Simulation summary

crystal	symmetry	case	method	remark	result
alpha-aluminum oxide	#167	(Ge_Al + Zn_Al) complex, charge +1, spin 1/2, about C1 symmetry, nucleus: O with 3 Al at 1.85 to 1.95 Å and 1 Zn at 1.93 Å, 2.7 Å from the atom with the most spin	HSE06	-	¹⁷O principal hyperfine coupling constant (smallest in magnitude) 3.17 MHz; oxygen-17 hyperfine interaction tensor eigenvalue with the middle absolute value 3.33 MHz; ¹⁷O HFC principal value A_ii (greatest in magnitude) -75.8 MHz; A_iso^core(¹⁷O) 21.9 MHz
rutile TiO2 with 2 Sc for Ti and 1 O vacancy in 8 formula units	-	lowest arrangement found, (101) film clamped to the lattice of IrO2, space group P1	LDA	not checked against measurements; the film keeps a shear from its dopants' order	strain applied to the film plane via the basal-plane lattice parameter (tension positive) -3.40 %; strain applied to the film plane via the c lattice parameter (tension positive) 3.85 %
reaction Ni(CH2CHCH2)(Cp)* → Ni(CH2CHCH)(Cp)* + H* on Si-terminated NiSi2(111) precovered with 5.2 CH3 per nm²	-	surface cell area 1.15 nm²	optB88-vdW//rev-vdW-DF2	the same calculation in rev-vdW-DF2 missed its lab check on clean surfaces' barriers	barrier height from the adsorbed reactant to the transition state 1.25 eV; transition-state level on the energy profile, with the gas-phase reactant as zero 0.35 eV
clean Si(001)-(2×1) under +3.0% biaxial strain	-	reaction Bi (second layer) + Si (top layer) → Bi (top layer) + Si (second layer) (direct exchange between the top two layers; the two bonded atoms swap places directly, with no adatom or vacancy to help), 2.51 nm² surface cell	HSE06-D3(BJ)//r2SCAN+rVV10	not checked against measurements; a bare dimer is flat rather than buckled in some state; its electronic state is in doubt; on this stretched face a flat dimer may be lower	energy of reaction -1.26 eV; reaction energy to the product at the most stable site found -1.34 eV
non-crystalline WO3	-	reaction W-O + H2 → W-H + H-O of one molecule with one W-O bond, attack at the W of one WO6 unit, 1.83 Å bond taken as typical, leaving O shared by 2 W with a bridging angle of 112°	transition-state theory on r2SCAN+rVV10	not checked against measurements; a learned potential made the glass; its cells are open ones, with large voids; reducing the cations instead may be far more favourable; the attacked bond doesn't fully break; no tunnelling or back reaction	log₁₀ A (pre-exponential factor A in s⁻¹, with zero-point correction, 25 °C) 9.3; log₁₀ A (pre-exponential factor A in s⁻¹, with zero-point correction, 400 °C) 9.2; log₁₀ A (pre-exponential factor A in s⁻¹, with zero-point correction, 900 °C) 9.1
a-In-Zn-O (cation ratio In:Zn = 1:5)	-	O atom (bonded to 1 In and 2 Zn at 1.94 to 2.15 Å), pristine structure from quench run 5	r²SCAN	such values missed their lab check; a learned potential made the glass	oxygen-17 quadrupolar coupling C_Q 2.31 MHz; asymmetry parameter η of the electric field gradient tensor 0.82
reaction Ir(CH2CHCHCH2)(Cp)* → Ir(CH2CHCHCH2)* + (Cp)* on Ir(211) precovered with 7.7 O per nm²	-	surface cell area 1.82 nm²	rev-vdW-DF2	this method missed its lab check on clean surfaces' barriers; the barrier may be too high, as the path starts above the reactants' lowest state; the clean surface was searched harder than the layer; DFT didn't follow the whole path; the clean surface's value is doubtful	ΔE_TS relative to the clean surface (gas-phase reference for both) 3.91 eV
hydroxylated α-cristobalite SiO2(101) (single silanols, 4.9 OH/nm²)	-	reaction O-W(NtBu)2(NMe2)* + H → O-W(NtBu)2(NMeCH2)* + H2 (hydrogen abstraction by a radical; following O-H* + W(NtBu)2(NMe2)2 → O-W(NtBu)2(NMe2)* + HNMe2; the grafted W is bonded to one O of the surface), 1.63 nm² supercell	RPBE//r2SCAN+rVV10	not checked against measurements	energy of reaction ΔE_r (reactants and products both separated) -0.69 eV; reaction energy from isolated reactants to adsorbed products (before desorption) -0.67 eV; energy cost of releasing the product molecule from the surface into the gas phase -0.02 eV